Formula  Symmetry  Method  CIELAB lightness  a*  b* (CIELAB color)  CIELAB chroma
monoclinic Zn4Ga5Al2  C2/m, #12  DFT (r2SCAN)  93  0.00  -1  1
ZrTi3Sb2As2  P3m1  DFT (r2SCAN)  75  2  0.00  2
Y2Pd5Cu  Pbam  DFT (r2SCAN)  78  0.00  -3  3
tetragonal Sr2SnBi2  P4/mbm, #127  r²SCAN+rVV10  73  -1  2  3
cubic Nb6SnBi  Pm-3, #200  DFT (r2SCAN)  80  -1  1  1
tetragonal Ti5Co4Ag  P4/mmm, #123  DFT (r2SCAN)  74  2  -5  5
tetragonal Zr4RhGa  I422, #97  DFT (r2SCAN)  79  4  1  4
tetragonal MgVGe  P4/nmm, #129  DFT (r2SCAN)  74  1  0.00  1
Ba2InGaN  P21/m  r²SCAN+rVV10  67  -4  3  5
Pd5TlSe  P4/mmm  DFT (r2SCAN)  81  1  3  3
tetragonal ordered Hf1.5Zr0.5Rh  P4mm, #99  DFT (r2SCAN)  80  -5  6  7
trigonal Au4In2AlSn3  P3m1, #156  DFT (r2SCAN)  90  -1  2  2